Computed values

PBEsol on HSE06 geometries run on rutile TiO2 (space group P42/mnm), Mg on Ti's site next to a vacancy of O, charge -1, spin 1/2, about C1 symmetry, nucleus: Ti with 6 O at 1.88 to 2.02 Å, 2.93 Å from the atom with the most spin (remark: hardly checked against measurements for such a metal; much of the isotropic part may be the PAW potential's error; the orbital term is left out, and may be large) finished: isotropic ⁴⁷Ti hyperfine coupling a = 1.97 MHz
HSE06 run on tetragonal SrTiO3 (space group I4/mcm), Rh on Ti's site, charge 0, spin 1/2, about C1 symmetry, nucleus: Ti with 6 O at 1.87 to 2.04 Å, 3.95 Å from the atom with the most spin (remark: hardly checked against measurements for such a metal; some of the distortion may be the host's own) finished: isotropic ⁴⁷Ti hyperfine coupling a = 0.76 MHz, axial ⁴⁷Ti hyperfine coupling b (A∥ = a + 2b) = 0.02 MHz